According to HSE06 on r2SCAN geometries, an In atom (neighbours O at 2.08, 2.17, 2.18, 2.19 and 2.22 Å; nearest metal Zn at 2.92 Å; 2.35 Å from the defect) at an O vacancy (charge +1; the missing O was bonded to 2 In, 1 Ga and 1 Zn; nearest metals Ga at 1.7 Å, In at 2.4 Å, Zn at 2.6 Å, In at 2.8 Å and Zn at 3.2 Å) in a-InGaZnO<sub>4</sub> (remark: a learned potential made the glass; this form is never the stable one in HSE06) has a N<sub>s</sub>↑ − N<sub>s</sub>↓ in the atom's PAW sphere of 0.018 electrons, an atomic p spin population (PAW sphere) of 0.016 electrons and a spin-up minus spin-down d occupation in the atom's PAW sphere of 0.006 electrons.